First-principles data

We ran r²SCAN ΔSCF on r²SCAN+rVV10 geometries on a Ni atom (in C5H5Ni; bonded to 2 C, and to 3 N of the surface) of the adsorbed product of the step N-H* + NiCp2 → N-Ni(C5H5)* + CpH on Si3N4(0001) (β phase, NH2: 6.0 nm⁻², NH: 6.0 nm⁻²) (coverage 0.67 per nm²) (remark: not checked against measurements; the product may have lower forms; functionals disagree widely; less sure for a transition metal in a compound) and found that its initial-state contribution to the nickel 2p3/2 chemical shift from nickel with 4 bonded carbon neighbours in Ni(CO)4 vapour is -4.04 eV.